DFT results

Formula, Case, Functional, Remark, ²H QCC (C_Q) [MHz], Electric field gradient asymmetry parameter
amorphous InGaZnO4 with a low mass density of 5.53 g cm⁻³, "H atom (of a hydroxyl; nearest O at 1.021 and 1.56 Å; its O has Ga at 1.90 Å (which has 4 O), Ga at 1.97 Å (6 O)) at interstitial H (charge -1; as a hydroxyl; nearest metals Ga at 2.4 Å, Ga at 2.5 Å, Zn at 2.5 Å, Zn at 2.7 Å and In at 2.9 Å)", DFT (r2SCAN), "such values missed their lab check, which had only other elements; a learned potential made the glass; metals trap two of the electrons, and in HSE06 such forms are almost never as stable as charge +1; includes a lasting rearrangement of the glass", 0.149, 0.18